First-principles data

r2SCAN+rVV10//rev-vdW-DF2 predicts that COOH on the Si-terminated (110) surface of Mo5Si3 (remark: the same calculation in rev-vdW-DF2 missed its lab check) has a formation energy (against H2O(g), CH4(g) and H2(g)) of 1.37 eV.

RPBE//rev-vdW-DF2 predicts that adsorbed RhCl2 on Rh(211) (remark: the same calculation in rev-vdW-DF2 missed its lab check) has a formation energy (against Rh(s), HCl(g) and H2(g)) of -1.46 eV.